[G₀W₀@r2SCAN, before the exciton] monoclinic ordered Hf₀.₅Zr₀.₅O₂ (#4): calculated QP gap Eg (G₀W₀, no e–h interaction) = 6.12 eV
[hybrid DFT (HSE06)] tetragonal Be1 H5 Na3 (#140): calculated E_gap = 4.94 eV
[DFT (r2SCAN)] hexagonal Gd1 Hg3(303̄1) surface (#194): specific surface energy = 0.74 J m-2
[r2SCAN+U] zircon gadolinium orthovanadate: magnetization M = 0.00 Bohr magnetons per atom
[PET-MAD corrected by r2SCAN, by classical dynamics] scheelite-type hafnium germanate: mean αL (300–1200 K) from MD with a DFT-corrected interatomic potential = 7.4 10⁻⁶/K
[hybrid DFT (HSE06)] tetragonal Ag1 Al1 Mg2 Se4 (#121): calculated direct gap Eg^dir = 2.95 eV
[r2SCAN+rVV10] orthorhombic N3 Na1 Si2 (#36): shear elastic modulus = 125 GPa, elastic modulus = 310 GPa
[DFT (r2SCAN)] cubic Al1 Mg3 N1(211) surface (#221): specific surface energy = 1.08 J m-2
[DFT (r2SCAN)] RaSi7P10 (P1): incompressibility = 60 GPa
[r2SCAN+DMFT at 600 K with a fixed double counting] tetragonal Al5 Fe1 (#140), double counting: fixed, kelvin: 600: magnetic-ion share of the DMFT DOS at the gap edge where that share is smaller (0 if gapless or if a wide band sets the gap) = 0.00 %
[DFT (r2SCAN)] LiSbS2 (C2/c): incompressibility = 31 GPa
[the RPA on the bulk modulus (on r2SCAN's orbitals)] orthorhombic N1 P2 V5 (#55): RPA bulk modulus = 208 GPa
[DFT (r2SCAN)] cubic La1 Na3 O3 (#221): shear elastic modulus = 43 GPa, elastic modulus = 110 GPa
[DFT (r2SCAN)] hexagonal Ca2 Cl1 Co2 (#194) (remark: the magnetic order is undecided): largest atom-resolved magnetic moment = 1.58 μB, saturation magnetization = 0.00 T, absolute value of the spin polarization at EF = 0.00 %, energy advantage of parallel spin alignment over the best alternative arrangement = 0.0 meV per magnetic atom
[r2SCAN+rVV10] monoclinic ordered Zr₀.₅Ti₀.₅Se₂ (#10): mean discharge potential against lithium with a lower cut-off of 0.05 V = 1.05 V, gravimetric Li capacity (0.05 V lower cut-off) = 471 mAh/g, volume change on Li uptake down to 0.05 V = 77 %
[DFT (r2SCAN)] orthorhombic Ir2 Si1 Y2 (#71): crystallographic density Dx = 9.95 g/cm^3, energy above the convex hull of competing phases = 50 meV per atom, cohesion energy = 6.44 eV atom⁻¹, DOS at the Fermi level = 0.70 per eV per atom